HSE06+BSE gives Ge1 O4 Zr1 (C222_1) (same cell size and shape as TiGeO4) a binding energy Eb of the lowest-energy direct exciton of 1.339 eV, a spectral position of the lowest-energy bright exciton of 5.120 eV and an index of refraction at 589 nm (excitons included) of 1.752.
HSE06 gives Si1 Zn2 (Fm-3m) ((001)-plane biaxial strain: +2%) a lowest zone-center optical phonon frequency (negative if imaginary) of 127.7 cm⁻¹.
HSE06 predicts that SrY2Te4 (P2/m) has a formation enthalpy of -1.8 eV per atom.
PBEsol+DMFT predicts that 2H-MoTe2 ((0001)-plane biaxial strain: -1%) has a largest screened d-shell local moment in the paramagnetic phase of 0.000 μB and a largest instantaneous d-shell magnetic moment of 1.780 μB.
PBEsol gives RbVN2 (Fd-3m) a V/N of 17 Å3/atom.
PBEsol+D3 gives KAuH2 (R-3m) an electron band mass of 0.46 m_0.
r²SCAN+D3(BJ) gives Cl2 F2 La2 Se1 (R-3m) (uniaxial [1-100] strain of +2.4%, laterally clamped) a computed min. direct gap of 3.082 eV.
Stillinger-Weber (force field) gives Cd2HgSe2Te (P3m1) an elastic stiffness coefficient c44 of 21.08 GPa, a Poisson's ratio (Voigt–Reuss–Hill average) of 0.296, an isotropic aggregate VP of 3.436 km/s, a S-wave velocity of the polycrystalline material of 1.850 km/s and a ΘD (elastic) of 198.7 K.
PBEsol gives ZrRuAl2 (Cmcm) a formation enthalpy of -0.5 eV per atom.
HSE06 gives Ag2 In1 (Cmcm) (+1.5% biaxial strain parallel to (001), zero out-of-plane strain) a density of electronic states g(E) within roughly 0.2 eV on either side of the Fermi level of 0.247 states/eV per atom, an energy relative to the unstrained structure of 4.168 meV/atom and a half-trace of the in-plane stress tensor (compression negative) of 2.197 GPa.
r2SCAN gives Mg5 Se1 Zn1 (P4/mmm) a V/N of 22 Å3/atom.
GAM predicts that Ca1 Cu2 Ga3 (P6/mmm) has a density of electronic states g(E) within roughly 0.2 eV on either side of the Fermi level of 0.264 states/eV per atom.
LAK predicts that Cu1 Mn1 (P4/mmm) (same cell size and shape as MnPd) has a density of electronic states g(E) within roughly 0.4 eV on either side of the Fermi level of 0.465 states/eV per atom and a maximum local spin moment of 4.127 μB.
PBEsol gives Ba1 Cl1 Sb1 Sr1 (R3m) a lowest zone-center optical phonon frequency (negative if imaginary) of 76.14 cm⁻¹.
rSCAN predicts that Mn1 Sn2 (P4/mmm) (remark: not the ground state) has a magnetic moment per atom of 1.3 μB per atom.
PBEsol+DMFT gives Ba2 H7 Tc1 (Cm) (+6.75% [001]/[010] shear strain) a largest screened d-shell local moment in the paramagnetic phase of 0.000 μB and a largest instantaneous d-shell magnetic moment of 1.437 μB.